ScGa3N4 [Pmn21]; DFT (r2SCAN); net spin moment: 0.00 μB per atom
TaSr2SbO6 [R3]; DFT (r2SCAN); net spin moment: 0.00 μB per atom